First-principles data

| Compound | Method | Remark | Formation energy w.r.t. H2O(g) + CH4(g) + H2(g) [eV] |
|---|---|---|---|
| cyclo[CH(O)CH2CHCHCHCH](ads) on Ru(10-15) | rev-vdW-DF2 | this method missed its lab check | 4.20 |